Calculated properties

Within DFT (r2SCAN), Cu5Hg2Ga (Fmmm) (remark: doubtful: the k-mesh, or the interpolation on it, may be too coarse) is found to have a lattice constant a of 5.917 Å and a lattice constant b of 6.080 Å. Within BEEF-vdW, Zn₃TaNb₂F₁₈ (Immm) (remark: doubtful: it includes the strain energy of another functional's geometry) is found to have an energy of mixing from ZnNbF6 and ZnTaF6 in the Fm-3m structure of -7.927 meV/atom.